When SrOs2O6 (P-31m) is calculated with vdW-DF (remark: doubtful: it includes the strain energy of another functional's geometry), the heat of formation is -1.72 eV per atom.